Calculated properties

## Al2CO [P-4m2], at 300 K
DFT (r2SCAN) results
median free path ℓ of the phonons that carry heat: 38 nm
v_median of heat-carrying phonons: 5.4 km/s
τ_median of heat-conducting phonons: 6.3 ps

## Ba2YGaTe5 [Cmc21], electrons in the conduction band
HSE06 + SOC results
Seebeck coefficient at 900 K and a carrier concentration of 1e+18 cm⁻³: -485 uV/K
Seebeck coefficient at 900 K and a carrier concentration of 1e+19 cm⁻³: -330 uV/K
Seebeck coefficient at 900 K and a carrier concentration of 1e+20 cm⁻³: -150 uV/K

## RbSr(CO3)F [P-6m2]
DFT (r2SCAN) results
largest longitudinal piezoelectric stress constant: 0.06 C/m²
longitudinal piezoelectric d constant maximised over direction: 1.0 pC/N
max. piezo charge constant d (shear mode): 2.1 pC/N
abs(dh): 0.0 pC/N
effective g33 along the optimum direction: 15.3 mV m/N
maximum piezoelectric coupling k² for the thickness mode: 0.1 %

## CuAlSiSe4 [I-4]
DFT (r2SCAN) results
calculated minimum direct band gap: 2.44 eV

## Li2ZrTeO6 [R3], holes
HSE06 + SOC results
maximum power factor per unit relaxation time (PF/τ) at 300 K: 26 ×10¹⁰ W/(m K² s)
maximum power factor per unit relaxation time (PF/τ) at 600 K: 36 ×10¹⁰ W/(m K² s)
maximum power factor per unit relaxation time (PF/τ) at 900 K: 39 ×10¹⁰ W/(m K² s)

## CaCuP [P63/mmc]
DFT (r2SCAN) results
directionally averaged linear thermal expansion coefficient αL at 100 K: 7.8 10⁻⁶/K
directionally averaged linear thermal expansion coefficient αL at 200 K: 12.0 10⁻⁶/K
directionally averaged linear thermal expansion coefficient αL at 300 K: 13.3 10⁻⁶/K
directionally averaged linear thermal expansion coefficient αL at 400 K: 13.8 10⁻⁶/K
directionally averaged linear thermal expansion coefficient αL at 500 K: 14.0 10⁻⁶/K
directionally averaged linear thermal expansion coefficient αL at 700 K: 14.3 10⁻⁶/K

## SrZr(AsO4)2 [C2/m]
DFT (r2SCAN) results
energy above the convex hull: 14 meV per atom
crystal binding energy relative to isolated atoms: 5.37 eV/atom
calculated density: 4.22 g/cm3

## ZrSn2O6 [P-31m], at 600 K
DFT (r2SCAN) results
frequency at 50% cumulative lattice thermal conductivity for 100 nm grains: 101 cm^-1
frequency at 90% cumulative lattice thermal conductivity for 100 nm grains: 285 cm^-1